First-principles data

Formula & Symmetry & System & Method & Remark & Result & expt. \\
\hline
bulk Janus 3R-MoSSe & - & 2D sheet, 2L & PBE+D3(BJ) & doubtful & ionisation energy 5.75 eV & - \\
IrCoSi4 & R-3m & neutral Si-on-Co antisite, 24-atom cell, from the pure elements & PET-OMat-S (machine-learned potential) & - & E_form 2.69 eV & - \\
CoNiCuSn & P21/m & - & PBE & - & E_f 0.00 eV/atom & - \\
Co & Fd-3m, #227 & - & PBEsol & - & density of states within about 0.2 eV of the Fermi energy 1.211 states/eV per atom; spin polarization around the Fermi energy -70.79 %; largest single-site spin moment (m_max) 1.763 μ_B & Co (phase not stated): ordered moment = 1.71 μB (for Co, net of 3d and 4s parts, neutron diffraction) \\
Ag3Cd & P6_3/mmc, #194 & V_Ag[0], 24 atoms/cell & LDA & doubtful & density of states within about 0.4 eV of the Fermi energy 0.328 states/eV per atom & - \\
ordered Mg0.5Zn0.5O & Cm, #8 & Fe_Zn (site 2 of 4), 25% Fe substitution & r2SCAN & - & cell spin magnetic moment 4.041 μ_B; largest single-site spin moment (m_max) 3.578 μ_B & - \\
ordered Ga0.5Al0.375In0.125P & Pm, #6 & - & PBEsol & - & average distance d_avg from Al to the 4 nearest atoms 2.368 Å; average distance d_avg from In to the 4 nearest atoms 2.500 Å & - \\
WC & - & slab model of the (11-20) surface, ~9 Å thick, outermost C replaced by P & PBE & - & density of states within about 0.2 eV of the Fermi energy 0.535 states/eV per atom & - \\
SnSiGe2 & I-42d & As substituting for Ge, 1 in 16 & r2SCAN & - & unit-cell edge length a 5.873 Å; c-axis length 11.50 Å; avg. dopant–NN distance (4 neighbors) 2.575 Å; relative change in volume per atom 0.688 % & - \\
ordered Ga0.5Al0.5As0.5Sb0.5 & P3m1, #156 & Te_Sb, ε_biaxial = -2%, strain plane (0001) in the ordered-cell basis, doping level 1/9 & PBE & doubtful: it includes the strain energy of another functional's geometry & substitution energy 0.05 eV & - \\
CaS & F-43m, #216 & P_S, sublattice concentration 1/16 & MACE-MPA-0 (machine-learned potential) & - & substitution energy 2.48 eV & - \\
hexagonal H2CdO2 & - & 2D sheet, 4L & r2SCAN & - & CBM depth below vacuum 2.09 eV & - \\